Computed values

## P-4m2 AlInAs2(112) [zincblende (110)] on R3m MoS2(0001)
r2SCAN+rVV10 results
work of separation: 0.250 J/m²
shortest distance across: 3.18 Å
interface dipole: -0.109 eV

## ZnAlAsSe (space group Pmn21)
HSE06 results
computed band gap: 2.49 eV

## film of Pt(001) on YF3(010) (β-YF3 type)
r2SCAN+rVV10 with HSE06 band edges results
electron barrier: 4.71 eV

## R-3m SrCN2(01-12) on Pm-3m BaSnO3(100)
r2SCAN+rVV10 with HSE06 band edges results
valence offset (film less substrate): 0.871 eV
conduction offset (film less substrate): 2.69 eV